First-principles data

Within HSE06, CsRbSc2S4 [Pm] is found to have a theoretical VBM–CBM gap of 2.8 eV. Within HSEsol, Sr3ZnNb2O9 (strontium zinc niobate) [P-3m1] is found to have a theoretical VBM–CBM gap of 4.4 eV. K2AuBr4 [P4/mmm] was studied in PBEsol, where its theoretical VBM–CBM gap equals 0.0 eV. PdAuCuSn4 [P2/m] was studied in HSE06, where its theoretical VBM–CBM gap equals 0.0 eV. The (001) surface plane of TaRhSi [Pnma] (t_film = 10.9 Å) was studied in BEEF-vdW, where its theoretical VBM–CBM gap equals 0.0 eV. Within HSE06, the (110) surface of SrMgLaIn [F-43m] (8.4 Å film) is found to have a theoretical VBM–CBM gap of 0.0 eV. The (11-20) surface plane of La2CoSi [R3m] (t_film = 8.1 Å) was studied in PBEsol, where its theoretical VBM–CBM gap equals 0.0 eV. A sheet of In2Ga2SSe3 [Pm] (1 layer) was studied in rev-vdW-DF2, where its theoretical VBM–CBM gap equals 1.6 eV. Within HSE06, the (11-20) surface of Ti4GaAlN2 [P-6m2] (5.9 Å film) is found to have a theoretical VBM–CBM gap of 0.0 eV. Within HSE12, the (001) surface plane of K2TlVSe4 [I-42m] (t_film = 7.6 Å) is found to have a theoretical VBM–CBM gap of 2.7 eV. A (111) film of SrTl3 (about 8 Å thick, with La for the outermost Sr) was studied in PBEsol, where its theoretical VBM–CBM gap equals 0.0 eV. Within LDA, a sheet of Te2Se [P63mc] (4 layers) (remark: doubtful: the gap is so narrow that the bands may be crossed or inverted) is found to have a theoretical VBM–CBM gap of 0.1 eV. The (100) surface plane of Ag4Cu3 [I4mm] (t_film = 5.6 Å) was studied in PBEsol, where its theoretical VBM–CBM gap equals 0.0 eV. Within r2SCAN+rVV10, a free-standing 2D crystal of NiCl2 (nickelous chloride) [P63mc] (3L) is found to have a theoretical VBM–CBM gap of 2.3 eV. Experimentally, bulk NiCl2 (phase not stated) has a band gap of 4.7 eV (charge-transfer gap). A (110) slab of SrLaAgIn (approximately 8 Å thick, with Al on the outermost In sites) was studied in HSE06, where its theoretical VBM–CBM gap equals 0.0 eV. The (110) surface of Pd2GeSi [P4mm] (19.3 Å film) was studied in HISS, where its theoretical VBM–CBM gap equals 0.0 eV.